DFT results

| Crystal | Symmetry | Method | Hole effective mass (harmonic mean over directions) [m₀] | G<sub>H</sub> [GPa] | E<sub>Hill</sub> [GPa] | C11 [GPa] | C12 [GPa] |
|---|---|---|---|---|---|---|---|
| NaBeP | P-6m2 | PBEsol | 0.590 | 35.09 | 86.36 | 178.1 | 41.17 |